Computed values

The reaction Ge2H6(g) → Ge2H5* + H* (dissociative adsorption; Ge2H5 goes to the Ge atom and H to the Si atom) at neighbouring atoms of two dimers in one row (bare Si and bare Ge) on clean Si(001)-(2×1) (2.36 nm² supercell) was studied in rev-vdW-DF2//r2SCAN+rVV10 (remark: r2SCAN+rVV10 missed its lab check on barriers), where its activation barrier (from the adsorbed state) equals 0.30 eV, its transition-state energy (relative to the separated reactants) equals -0.35 eV, its reverse barrier equals 1.52 eV and its overall barrier (largest rise from any state to a later one) equals 0.30 eV. Si$_{2}$Cl$_{6}$ on the wurtzite ZnO(10-10) facet, hydroxylated with 3.0 terminal and 3.0 bridging OH per nm² and carrying 3.0 H$_{2}$O per nm² (associative (non-dissociative) adsorption at 0.75 nm⁻²) was studied in HSE06-D3//r2SCAN+rVV10 (remark: not checked against measurements; at best metastable, as a reacted form is lower in r2SCAN+rVV10; a bond of the surface opens), where its adsorption energy (negative if bound) equals -1.37 eV. Within transition-state theory on r2SCAN+rVV10, the reaction N-H* + Ru(EtCp)2 → N-Ru(EtCp)* + EtCpH (Ru(EtCp)2 = bis(ethylcyclopentadienyl)ruthenium) at a full inhibitor layer of butanoic acid (bound by nPrCOOH + NH2* → C4H7O2* + NH3; 4.3 per nm²), less one molecule per cell, on amorphous Si3N4 with 4.3 NH2 and 4.3 NH per nm² (1.16 nm² cell, gas at 10 Pa) (remark: not checked against measurements; an unconfirmed saddle; its edge-sharing tetrahedra may be unusually reactive; one patch of a glass that a learned potential made; the separated products may be too high; the slab has a lower form; with estimated vibrations) is found to have a log10 of the net rate per site in s⁻¹, ignoring competing reactions (150 °C) of -39.6, a log10 of the net rate per site in s⁻¹, ignoring competing reactions (250 °C) of -32.3 and a log10 of the net rate per site in s⁻¹, ignoring competing reactions (350 °C) of -27.3. Within PBEsol ΔSCF on r2SCAN geometries, a Hf atom (bonded to 6 O at 2.01 to 2.49 Å and 1 Al at 3.08 Å; 2.8 Å into the monoclinic HfO2(001) from the electrode's outer plane) in a stack of Ti$_{3}$AlC(001)/m-HfO$_{2}$(001)/Ti$_{3}$AlC(001) MIM structure (remark: atoms' shifts narrowly missed their lab check; one small model of the interface; the stack's own moments are left out; a final state screened by an electron from the metal, up to 1 eV under the poorly screened one; the oxide's binding energies are probably too high) is found to have a difference of the Hf 4f binding energy from that of gaseous HfF4 (the solid's counted from the Fermi level, and the gas's from the vacuum level) of -8.46 eV. the gas-phase reaction of IrH(CO)$_{3}$ with NH$_{3}$ giving the oxidative-addition product IrH$_{2}$(NH$_{2}$)(CO)$_{3}$ was studied in ωB97M-V//ωB97X-D3(BJ) (remark: this method missed its lab check on transition metals' reaction enthalpies), where its reaction enthalpy at 298 K equals 17.0 kJ/mol, its Gibbs energy of reaction at 100 °C and 1 bar equals 70.6 kJ/mol, its Gibbs energy of reaction at 200 °C and 1 bar equals 85.2 kJ/mol, its Gibbs energy of reaction at 300 °C and 1 bar equals 99.6 kJ/mol and its Gibbs energy of reaction at 400 °C and 1 bar equals 114.0 kJ/mol. the second transition state in the aqueous cleavage of the Si-N bond of Si(OH)3-N(SiH3)2 (a cluster model of silicon nitride) by HF2⁻ with NH4⁺ (3 further explicit waters, etchant at 1 mol/L, its parts already together, associative path; at this point: H transfer) was studied in B3LYP-D4/C-PCM, where its Si-N distance (bond to the leaving group) equals 1.831 Å and its magnitude of the imaginary frequency equals 448 cm-1. One Xe atom in hydrogenated amorphous carbon (a-C:H, 36 at.% H, C$_{96}$H$_{54}$ cell) (bottleneck of one simulation box, all-C ring of size 21, nearest atom of the unperturbed glass 1.62 Å from the center, minimum guest–host separation r(Xe···H) = 2.14 Å) was studied in transition-state theory on r2SCAN+rVV10 (remark: not checked against measurements; the glass is a bond-switching model; uncertain by an order of magnitude or more; a real film may be far more permeable), where its log10 of the permeability in mol/(m s Pa) (that cell's, dilute gas, 25 °C) equals -86.0, its log10 of the permeability in mol/(m s Pa) (that cell's, dilute gas, 200 °C) equals -59.5 and its log10 of the permeability in mol/(m s Pa) (that cell's, dilute gas, 400 °C) equals -46.1. Within HSE06 hybrid DFT, P42/nmc tetragonal ZrO$_{2}$:(Ga,F), Ga on 12.5% of cation sites, F on 6.25% of anion sites (σ = 0, single SQS configuration, Zr$_{28}$Ga$_{4}$O$_{60}$F$_{4}$) (remark: the same calculation in r2SCAN+rVV10 missed its lab check; the tetragonal cell is distorted, and is tetragonal only on average) is found to have a mean static permittivity (at fixed strain) of 31.7, a lowest principal static permittivity (at fixed strain) of 18.1, a middle principal static permittivity (at fixed strain) of 36.8 and a highest principal static permittivity (at fixed strain) of 40.2.